DFT results

formula, space group, case, theory, remark, result
Ba2Pd3AuIn4 intermetallic, "C222, #21", "La-for-Ba substitution (La_Ba), 1/6 substitution", r2SCAN meta-GGA, doubtful: it includes the strain energy of another functional's geometry, energy of substitution -0.2 eV
In3N2P, "Cmc2_1, #36", "Pb-for-In substitution (Pb_In) (site 3 of 3), 1/12 substitution", DFT (PBEsol), -, DOS near EF (about ±0.4 eV) 0.117 states/eV per atom